Computed values

compound & space group & system & functional & remark & diffusion barrier in the (001) plane without zero-point correction [eV] & ZPE-corrected (001) in-plane migration barrier (ZPE from r2SCAN) [eV] \\
\hline
MoSi2 & I4/mmm & F migration by the interstitial mechanism & r2SCAN+rVV10 on rescaled r2SCAN geometries & not checked against measurements & 0.54 & 0.51 \\